Calculated properties

Calculations on MgCd [Pm-3m] with r²SCAN+rVV10 yield a width of the hyperbolic range of photon energy of 0.00 eV, a chroma C* of 3, a lightness L* of 93, a redness a* of -3, a yellowness b* of -1 and a least plasma energy over polarisations of 8.54 eV.

With r2SCAN meta-GGA, we obtain for hexagonal YNiP [P-6m2] a density of 5.85 g/cm³, an energy above competing phases of -56 meV/atom, a cohesive energy of 5.39 eV/atom and a states at Fermi level of 0.46 per eV per atom.